First-principles data

rhombohedral YTlTe2 (R-3m), at 300 K / r²SCAN+rVV10 / force from third-order IFCs as % of that from second-order IFCs at classical thermal displacements 22 / four-phonon scattering as a percentage of all scattering of heat-carrying phonons 17 / percentage contribution of tunneling to thermal conductivity 6
tetragonal VNiMg30O32 (P4/mmm), at 600 K / r²SCAN+U / force from third-order IFCs as % of that from second-order IFCs at classical thermal displacements 17 / four-phonon scattering as a percentage of all scattering of heat-carrying phonons 8